First-principles data

Formula & Case & Functional & Remark & Result \\
\hline
amorphous SiO2 with 4.1 OH per nm² & reaction O-H* + SiH2I2 → O-SiHI2* + H2 at a full inhibitor layer of (dimethylamino)trimethylsilane (bound by SiMe3(NMe2) + H* → SiC3H9* + C2H7N; 2.8 per nm²), 1.45 nm² cell, gas at 10 Pa & transition-state theory on ωB97M-V//r2SCAN+rVV10 & not checked against measurements; one patch of a glass that a learned potential made; the slab has a lower form; with estimated vibrations & log10(k/s⁻¹) from the adsorbed state at 400 °C -4.3 \\
amorphous HfO2 with 6.7 OH per nm² & reaction [C2H5O]* + Hf(MeCp)2Me(OMe) → Me* + [C2H5O]Hf(MeCp)2(OMe) (Hf(MeCp)2Me(OMe) = methoxo(methyl)bis(methylcyclopentadienyl)hafnium) at a full inhibitor layer of ethanol (bound by EtOH + OH* → C2H5O* + H2O; 5.9 per nm²), 1.19 nm² cell, gas at 10 Pa & transition-state theory on optB88-vdW//r2SCAN+rVV10 & not checked against measurements; a higher saddle may lie on the way; one patch of a glass that a learned potential made; with estimated vibrations & log10(k/s⁻¹) from the adsorbed state at 250 °C -23.9 \\